Simulation summary

According to DFT-PBEsol, V6CrGe (Pm-3) (at 9 GPa) has a volume of 12.2 Å³ per atom.
In the lab, FePd3 (Cu3Au type, Pm-3m) shows a saturation moment per atom of 1.09 μB (0 K, ordered state). At the DFT-r2SCAN level, L12 FePd3 (magnetic moments reversed on every other (111) plane) shows a magnetic moment of 0.00 μB per atom.
According to CHGNet 0.3.0 (machine-learned potential), Heusler FeCo2Ge (under biaxial strain of -1% in the (001) plane) has a volume of 11.7 Å³ per atom.
According to HISS, trigonal ScNb3C2P2 (P3m1, no. 156) (uniaxial [1-100] strain of +1%) has a calculated band gap of 0.00 eV.
At the DFT-PBEsol level, orthorhombic SrCa2Cr3Ni3P6 (F222, no. 22) shows a volume of 15.6 Å³ per atom.
According to MACE-MPA-0+D3(BJ) (machine-learned potential), triclinic C5H5N3O (P-1, no. 2) (pressurized to 4 GPa) (remark: without LO-TO splitting) has a highest zone-center phonon of 3530 cm⁻¹.
At the DFT-PBEsol level, orthorhombic BaSrZnBi2 (Cmc21, no. 36) (at the lattice parameters of BaCaZnBi2) (remark: doubtful: the gap is so narrow that the bands may be crossed or inverted) shows a calculated smallest direct gap of 0.183 eV.
At the DFT-r2SCAN level, monoclinic Cd3Hg2ZnTe6 (Cm, no. 8) (under biaxial strain of +3% in the (001) plane) shows an energy relative to the unstrained cell of 12.78 meV/atom and a mean in-plane stress, positive in tension of 2.026 GPa.